Computed values

PBEsol predicts that Cr4SnS8 in F-43m has a formation energy of -0.63 eV/atom.